Calculated properties

GaAs in F-43m, interstitial Cu at the antiphase boundary on (110), after sliding sideways from the ideal structure, charge +1, relative to its lowest site in the bulk by PBEsol on rescaled r2SCAN geometries (VASP) (remark: not checked against measurements) -> site energy (1.9 Å from the fault's middle, beside 3 As and 3 Ga) -0.060 eV
SiC in P63mc, Ge on C's site at the stacking fault (4,1) on (0001), 4H crystal, Zhdanov numbers ordered toward the Si face, Q = 0, vs. the same defect on a hexagonal bulk site by HSE06 on r2SCAN geometries (VASP) (remark: not checked against measurements) -> site energy (0.3 Å from the fault's middle towards the anion face, in cubic stacking) 0.015 eV, site energy (2.2 Å from the fault's middle towards the cation face, in cubic stacking) -0.002 eV, site energy (4.7 Å from the fault's middle towards the cation face, in hexagonal stacking) -0.012 eV
Si in Fd-3m, interstitial Ni at the extrinsic stacking fault on (111), defect charge 0, most favorable bulk site taken as zero by PBEsol on rescaled r2SCAN geometries (VASP) (remark: not checked against measurements) -> site energy (1.7 Å from the fault's middle, beside 6 Si) -0.095 eV, site energy (3.1 Å from the fault's middle, beside 2 Si) -0.369 eV